First-principles data

r2SCAN+rVV10 predicts that the reaction [C4H9S]* + Mo(PhEt)2 → [C4H9S]Mo(PhEt)* + PhEt (Mo(PhEt)2 = bis(ethylbenzene)molybdenum) at a full inhibitor layer of butanethiol (bound by BuSH → C4H9S* + ½ H2; 5.9 per nm²), less one molecule per cell, on clean Mo(110) surface (A = 1.54 nm² per cell) (remark: not checked against measurements; a structure isn't fully relaxed; from a constrained structure, not a true saddle; its electronic state is in doubt) has a transition-state energy relative to the separated reactants of 4.94 eV.
HSE06-D3(BJ)//r2SCAN+rVV10 gives the reaction O-H* + Hf(NMe2)4 → O-Hf(NMe2)3* + HNMe2 (Hf(NMe2)4 = tetrakis(dimethylamido)hafnium) at a full inhibitor layer of iodoethane (bound by EtI → C2H5* + I*; 1.7 per nm²), less one molecule per cell, on amorphous HfO2 surface bearing 6.7 OH groups per nm² (A = 1.19 nm² per cell) (remark: not checked against measurements; one patch of a glass that a learned potential made; other bonds change too) a transition-state energy relative to the separated reactants of -1.24 eV, an activation barrier from the adsorbed state of 0.48 eV, a change in transition-state energy due to the inhibitor (inhibited − uninhibited, most favorable site on each) of 0.81 eV, an energy change of reaction from isolated reactants to adsorbed products of -2.45 eV and a reaction energy between isolated reactants and isolated products of -1.66 eV.
r2SCAN+rVV10 predicts that the reaction Si-H + HF → Si-F + H2 of one molecule with one Si-H bond in silicon-rich amorphous SiN:H containing 13 at.% hydrogen (modeled as Si52N56H16) (at one 1.49 Å bond picked for a low transition state, with the attacked Si bonded to 1 H, 2 N and 1 Si, and the leaving H to 1 Si) (remark: barely checked against measurements; the glass is a bond-switching model; probably about 0.2 eV too low, to judge by coupled cluster on molecules) has a transition state energy ETS (referenced to the free gas and pristine glass) of 0.48 eV and an ETS − E(lowest state of the molecule beside the bond) of 1.10 eV.
rev-vdW-DF2 on r2SCAN+rVV10 geometries predicts that the reaction Si-N + HBr → Si-Br + H-N of one molecule with one Si-N bond in hydrogenated amorphous silicon carbonitride (a-SiCN:H, 39 at.% H, Si36N22C28H54 cell) (one scissile bond of 1.79 Å chosen for a low-energy product, 4 N around the attacked Si, 3 Si around the leaving N at 112° and 127° to the scissile bond) (remark: barely checked against measurements; the glass is a bond-switching model; probably about 0.2 eV too low, to judge by coupled cluster on molecules) has a transition state energy ETS (referenced to the free gas and pristine glass) of 3.44 eV and an ETS − E(lowest state of the molecule beside the bond) of 3.79 eV.
r2SCAN+rVV10 gives the reaction RuO4 → RuO3* + O* at a full inhibitor layer of benzenethiol (bound by PhSH → C6H5S* + ½ H2; 2.8 per nm²), less one molecule per cell, on bare TiN(100) (1.78 nm² cell) (remark: not checked against measurements; from a constrained structure, not a true saddle; the inhibitors move aside, over an unknown barrier) a transition-state energy relative to the separated reactants of -7.49 eV and a change in transition-state energy due to the inhibitor (inhibited − uninhibited, most favorable site on each) of -0.50 eV.
optB88-vdW//r2SCAN+rVV10 predicts that the reaction [C4H10O3P]* + Mo(PhEt)2 → [C4H10O3P]Mo(PhEt)* + PhEt (Mo(PhEt)2 = bis(ethylbenzene)molybdenum) at a full inhibitor layer of butylphosphonic acid (bound by BuPO3H2 + OH* → PC4H10O3* + H2O; 5.4 per nm²), less one molecule per cell, on amorphous Al2O3 surface bearing 7.2 OH groups per nm² (A = 1.11 nm² per cell) (remark: not checked against measurements; from a constrained structure, not a true saddle; one patch of a glass that a learned potential made; the products lie above the transition state; the reference layer relaxed to a lower form; the slab has a lower form) has a transition-state energy relative to the separated reactants of 1.37 eV.
r2SCAN+rVV10 predicts that the reaction O-[C3H9Si]* + Hf(NMe2)4 → O-Hf(NMe2)3* + [C3H9Si]NMe2 (Hf(NMe2)4 = tetrakis(dimethylamido)hafnium) at a full inhibitor layer of (dimethylamino)trimethylsilane (bound by SiMe3(NMe2) + H* → SiC3H9* + C2H7N; 2.5 per nm²) on Ru(0001) surface covered by disordered RuO2 with 3.8 OH/nm² (Ru native-oxide model) (A = 1.57 nm² per cell) (remark: not checked against measurements; a structure isn't fully relaxed; from a constrained structure, not a true saddle; one patch of a glass that a learned potential made; the true top may be higher) has a transition-state energy relative to the separated reactants of 1.51 eV and an activation barrier from the adsorbed state of 2.23 eV.
r2SCAN+rVV10 predicts that the reaction N-H* + Ru(EtCp)(dmpd) → N-Ru(dmpd)* + EtCpH (Ru(EtCp)(dmpd) = (2,4-dimethylpentadienyl)(ethylcyclopentadienyl)ruthenium) at a full inhibitor layer of acetylacetone (enol) (bound by Hacac + NH2* → C5H7O2* + NH3; 3.4 per nm²) on amorphous Si3N4 surface with 4.3 NH2 nm⁻² and 4.3 NH nm⁻² (A = 1.16 nm² per cell) (remark: not checked against measurements; from a constrained structure, not a true saddle; its edge-sharing tetrahedra may be unusually reactive; one patch of a glass that a learned potential made; the slab has a lower form) has a transition-state energy relative to the separated reactants of 8.75 eV, an activation barrier from the adsorbed state of 9.49 eV and a change in transition-state energy due to the inhibitor (inhibited − uninhibited, most favorable site on each) of 7.65 eV.
PBE0-D3(BJ) on r2SCAN+rVV10 geometries predicts that the reaction Si-CH3 + CH3OH → Si-OCH3 + CH4 of one molecule with one Si-CH3 bond in methyl-terminated OSG (SiCOH) with Me/Si ≈ 0.67 (Si27C18O45H54 cell) (site selected as typical, Si–C distance 1.83 Å, first shell of 3 O and 1 C for the attacked Si, 3 H and 1 Si for the leaving C, Si–C–neighbor angles 109°, 111°, 112°) (remark: barely checked against measurements; the glass is a bond-switching model; probably about 0.2 eV too low, to judge by coupled cluster on molecules) has a transition state energy ETS (referenced to the free gas and pristine glass) of 1.85 eV and an ETS − E(lowest state of the molecule beside the bond) of 2.25 eV.
rev-vdW-DF2 on r2SCAN+rVV10 geometries predicts that the reaction Ta-O + H2O → Ta-OH + H-O of one molecule with one Ta-O bond in amorphous Ta2O5 (at one 1.81 Å bond picked as typical, with the attacked Ta bonded to 5 O, and the leaving O to 2 Ta at an angle of 141° to the bond) (remark: barely checked against measurements; a learned potential made the glass; probably about 0.2 eV too low, to judge by coupled cluster on molecules; the search is unsure in glasses with a metal; the attacked bond doesn't fully break) has a transition state energy ETS (referenced to the free gas and pristine glass) of 1.10 eV.
optB88-vdW//r2SCAN+rVV10 gives the reaction O-H* + Ru(EtCp)2 → O-Ru(EtCp)* + EtCpH (Ru(EtCp)2 = bis(ethylcyclopentadienyl)ruthenium) at a full inhibitor layer of pivalic acid (bound by tBuCOOH + OH* → C5H9O2* + H2O; 2.8 per nm²) on amorphous SiO2 with 4.1 OH per nm² (1.45 nm² cell) (remark: not checked against measurements; one patch of a glass that a learned potential made; the slab has a lower form) a transition-state energy relative to the separated reactants of 2.19 eV, an activation barrier from the adsorbed state of 3.14 eV, an energy change of reaction from isolated reactants to adsorbed products of 1.44 eV and a reaction energy between isolated reactants and isolated products of 1.64 eV.
r2SCAN+rVV10 gives the reaction [C4H9S]* + AlMe3 → Me* + [C4H9S]AlMe2 (AlMe3 = trimethylaluminium) at a full inhibitor layer of butanethiol (bound by BuSH → C4H9S* + ½ H2; 6.1 per nm²) on clean Cu(111) surface (A = 1.48 nm² per cell) (remark: not checked against measurements; a higher saddle may lie on the way; from a constrained structure, not a true saddle) a transition-state energy relative to the separated reactants of 2.43 eV and an activation barrier from the adsorbed state of 2.74 eV.
PBE0-D3(BJ) on r2SCAN+rVV10 geometries predicts that the reaction Si-O + H2O → Si-OH + H-O of one molecule with one Si-O bond in a-Si2N2O (minimum over the sampled bonds of this type) (remark: barely checked against measurements; a learned potential made the glass; probably about 0.2 eV too low, to judge by coupled cluster on molecules; the attacked bond doesn't fully break) has a transition state energy ETS (referenced to the free gas and pristine glass) of -0.04 eV.
r2SCAN+rVV10 predicts that the reaction O-H* + MoCl5 → O-MoCl4* + HCl at a full inhibitor layer of butylphosphonic acid (bound by BuPO3H2 + OH* → PC4H10O3* + H2O; 3.4 per nm²), less one molecule per cell, on amorphous TiO2 surface bearing 4.1 OH groups per nm² (A = 1.46 nm² per cell) (remark: not checked against measurements; from a constrained structure, not a true saddle; one patch of a glass that a learned potential made; the reference layer relaxed to a lower form) has a transition-state energy relative to the separated reactants of 0.54 eV, an activation barrier from the adsorbed state of 1.76 eV and a change in transition-state energy due to the inhibitor (inhibited − uninhibited, most favorable site on each) of 1.52 eV.
r2SCAN on r2SCAN+rVV10 geometries gives the reaction Si-F + HCl → Si-Cl + HF of one molecule with one Si-F bond in FSG dielectric (SiOF) with [F] = 7 at.% (Si36F8O68) (one representative bond, length 1.57 Å, reacting Si center with 1 F and 3 O neighbors, departing F with 1 Si) (remark: barely checked against measurements; the glass is a bond-switching model; probably about 0.2 eV too low, to judge by coupled cluster on molecules) a transition state energy ETS (referenced to the free gas and pristine glass) of 1.81 eV and an ETS − E(lowest state of the molecule beside the bond) of 1.97 eV.
rev-vdW-DF2//r2SCAN+rVV10 predicts that the reaction Ru(EtCp)(NC4H4) → Ru(EtCp)* + NC4H4* (Ru(EtCp)(NC4H4) = (ethylcyclopentadienyl)(pyrrolyl)ruthenium) at a full inhibitor layer of acetylacetone (enol) (bound by Hacac → C5H7O2* + ½ H2; 2.5 per nm²), less one molecule per cell, on clean Ru(0001) surface (A = 1.57 nm² per cell) (remark: not checked against measurements; the inhibitors move aside, over an unknown barrier) has a transition-state energy relative to the separated reactants of -0.78 eV, an activation barrier from the adsorbed state of 0.36 eV, a change in transition-state energy due to the inhibitor (inhibited − uninhibited, most favorable site on each) of 2.38 eV and an energy change of reaction from isolated reactants to adsorbed products of -1.28 eV.
rev-vdW-DF2//r2SCAN+rVV10 predicts that the reaction Ru(tmm)(CO)3 → Ru(tmm)(CO)2* + CO* (Ru(tmm)(CO)3 = tricarbonyl(trimethylenemethane)ruthenium) at a full inhibitor layer of acetylacetone (enol) (bound by Hacac → C5H7O2* + ½ H2; 2.4 per nm²), less one molecule per cell, on clean Pt(111) surface (A = 1.67 nm² per cell) (remark: not checked against measurements) has a transition-state energy relative to the separated reactants of -1.83 eV, an activation barrier from the adsorbed state of 0.22 eV, a change in transition-state energy due to the inhibitor (inhibited − uninhibited, most favorable site on each) of 1.16 eV and an energy change of reaction from isolated reactants to adsorbed products of -1.81 eV.
r2SCAN+rVV10 gives the reaction O-H* + HfCl4 → O-HfCl3* + HCl at a full inhibitor layer of ethanol (bound by EtOH + OH* → C2H5O* + H2O; 4.5 per nm²), less one molecule per cell, on hydroxylated monoclinic ZrO2(-111), with 4.5 bridging OH per nm² (1.33 nm² cell) (remark: not checked against measurements; from a constrained structure, not a true saddle; the true top may be higher) a transition-state energy relative to the separated reactants of -2.18 eV, an activation barrier from the adsorbed state of 0.78 eV and a change in transition-state energy due to the inhibitor (inhibited − uninhibited, most favorable site on each) of 0.18 eV.
PBE0-D3(BJ) on r2SCAN+rVV10 geometries predicts that the reaction Si-OH + NH3 → Si-NH2 + H2O of one molecule with one Si-OH bond in amorphous SiO2 containing one OH for every six silicon atoms (simulated as Si36O75H6) (at a representative 1.61 Å Si–O bond, with the attacked Si coordinated by 4 O, and the leaving O by 1 H and 1 Si at 125° to that bond) (remark: barely checked against measurements; the glass is a bond-switching model; probably about 0.2 eV too low, to judge by coupled cluster on molecules) has a transition state energy ETS (referenced to the free gas and pristine glass) of 1.27 eV and an ETS − E(lowest state of the molecule beside the bond) of 1.38 eV.
rev-vdW-DF2//r2SCAN+rVV10 predicts that the etch step Cl(g) → Cl (on the site's own Si), with the surface's Si-Si and Si-Si (the named bond) parted (the first reaction of Cl• near the Si-Si back bond of (*Si)2SiCl2; once the site has reacted with 1 Cl2) on mono-Cl-terminated Si(111), one Cl per top-layer Si (surface area of 1.15 nm² per cell) (remark: r2SCAN+rVV10 missed its lab check on barriers; an adsorbed atom starts beneath the surface; another bond may react more easily; includes the strain of a crowded layer; semilocal DFT tends to lower or remove radicals' barriers; without the halogen atom's spin-orbit coupling) has a transition-state energy relative to the separated reactants of -0.35 eV.
optB88-vdW//r2SCAN+rVV10 gives the reaction [CH2O]* + HfCp(NMe2)3 → NMe2* + [CH2O]Hf(C5H5)(NMe2)2* (HfCp(NMe2)3 = (cyclopentadienyl)tris(dimethylamido)hafnium) at a full inhibitor layer of trimethoxy(propyl)silane (bound by Si(nPr)(OMe)3 → SiC5H13O2* + CH2O* + ½ H2; 2.0 per nm²) on bare W(110) (1.48 nm² cell) (remark: not checked against measurements; from a constrained structure, not a true saddle) a transition-state energy relative to the separated reactants of 1.93 eV and an activation barrier from the adsorbed state of 3.09 eV.
rev-vdW-DF2//r2SCAN+rVV10 gives the reaction O-H* + Hf(MeCp)2Me(OMe) → O-Hf(MeCp)2(OMe)* + CH4 (Hf(MeCp)2Me(OMe) = methoxo(methyl)bis(methylcyclopentadienyl)hafnium) on amorphous MoO3 with an OH density of 4.1 nm⁻², as a model of native Mo oxide (A = 1.46 nm² per cell) (remark: r2SCAN+rVV10 missed its lab check on barriers; from a constrained structure, not a true saddle; one patch of a glass that a learned potential made) a transition-state energy relative to the separated reactants of -0.22 eV.
r2SCAN+rVV10 gives the reaction Ge-S + HF → Ge-F + H-S of one molecule with one Ge-S bond in a-GeS2 (minimum over the sampled bonds of this type) (remark: barely checked against measurements; a learned potential made the glass; probably about 0.2 eV too low, to judge by coupled cluster on molecules; the molecule may have easier ways to react; includes a lasting rearrangement of the glass; a higher saddle may lie on the way) a transition state energy ETS (referenced to the free gas and pristine glass) of 0.00 eV.